Within r²SCAN, with independent particles, orthorhombic Ti₄CO (space group Imma, #74) is found to have a k_film(248 nm) of 2.23 and a film refractive index at 248 nm of 2.01.